With r²SCAN + Boltzmann transport, we obtain for CsCl-type IrAl(110) roughened by a half-monolayer strip of its own atoms between two straight steps (neighbouring steps ca. 12.7 Å apart, surface area 76 Å² per cell) (remark: this method missed its lab check on pure metals) a diffuse scattering fraction 1 - p (0 for specular scattering) of 0.436, a surface-scattering contribution to the resistivity–thickness product per surface, thick-film limit, averaged over current directions of 18.95 μΩ cm nm, a surface-induced resistivity increment times thickness, Δρ_s·d, per surface (thick film, step-parallel transport along [001]) of 11.30 μΩ cm nm and a surface-scattering resistivity × thickness per surface of a thick film, for transport across the steps along [1-10] of 26.44 μΩ cm nm.
Calculations on CH2CO on Ni-terminated δ-Ni2Si(100), indexed with b < a < c with rev-vdW-DF2 (remark: this method missed its lab check) yield an E_ads (negative if bound) of -1.41 eV and an energy of formation from CH4(g), H2O(g) and H2(g) of 2.45 eV.
With DD-RSH-CAM, we obtain for the W interstitial (W_{i}) in aluminium nitride (remark: a lower state may be missing; this method missed its lab check on levels) an emission bandwidth at 300 K for hole capture by a center of charge +1 of 0.58 eV.
With B3LYP-D4/C-PCM with 12 explicit outer waters, we obtain for aqueous [NbO(C6H4O2)(OH)2(H2O)]⁻ (octahedral, singlet, ligand bound by 2 phenolic O; ligand, in any protonation state: catecholate) a mean bond length from Nb to the ligand's phenolic O of 2.071 Å, a mean distance from niobium to its oxo oxygen atoms of 1.766 Å, an average Nb–OH bond length of 1.971 Å, an average Nb–O_w bond distance of 2.439 Å, a H-bond count with outer waters (solute as donor) of 4 and a number of solute–outer water hydrogen bonds with the solute as acceptor of 8.